Calculated properties

With WC, we obtain for an isolated sheet of VCrBr6 (remark: doubtful: it includes the strain energy of another functional's geometry) a heat of formation of -0.99 eV per atom.
With PBEsol, we obtain for Mn substituting for Ag in Na4Ag4SeSTe2 in I4mm (1 in 8) (remark: doubtful: the moment doesn't fit the electron count, so bands are partly filled on this k-mesh) a calculated energy of the lowest unoccupied state relative to the highest occupied state of 0.000 eV.
With MACE-MPA-0 (machine-learned potential), we obtain for monoclinic CoPtNi2Si4 in P21/m, No. 11 a heat of formation of -0.55 eV per atom.
With r2SCAN, we obtain for the (100) surface of Au3CuSn4 in C2/m (10.8 Å film) a calculated energy band gap of 0.00 eV.
With r2SCAN, we obtain for the (010) surface of HfMoAs4 in Cm (8.4 Å film) (remark: doubtful: it includes the strain energy of another functional's geometry) a specific surface energy of 1.54 J m-2.
Calculations on the (11-20) face of CuPt-ordered Ga2AsSb in R3m, No. 160 (4.2 Å thin film) with PBEsol yield a calculated energy band gap of 1.19 eV. In experiments on bulk GaAs0.5Sb0.5 (alloy, F-43m), the band gap is 0.81 eV.
With LDA, we obtain for an isolated sheet of monoclinic In2GaAlSe6 in Cm, No. 8 (1 layer thick) an IP of 5.62 eV.
With MACE-MPA-0 (machine-learned potential), we obtain for a neutral In vacancy in antiperovskite La3InN in Pm-3m (40-atom cell, from the pure elements) a formation enthalpy of 2.53 eV.